Simulation summary

At the r²SCAN level, VMn2NiAs2 (Pmc2_1) shows a shear modulus of elasticity of 57 GPa and an elastic modulus of 145 GPa.

According to r²SCAN, ScMgCo4B4 (P4/mmm) has a shear modulus of elasticity of 120 GPa and an elastic modulus of 297 GPa.

According to r2SCAN+rVV10, Sr2BN2F (Pnma) has a shear modulus of elasticity of 21 GPa and an elastic modulus of 57 GPa.

At the r2SCAN+rVV10 level, Sb3AsTe3 (R-3m) shows a shear modulus of elasticity of 22.1 GPa and an elastic modulus of 55 GPa.